Calculated properties

Formula, Symmetry, System, Method, Remark, Calculated band gap [eV]
Ca4SbBr5, C2/m, -, HISS, -, 2.4
Fe3Au2, P4/mmm, keeping the Fe3Ni2 lattice, DFT-HSE06, doubtful: it relaxed to a cell whose proportions differ from the given one's by over 8%, 0.0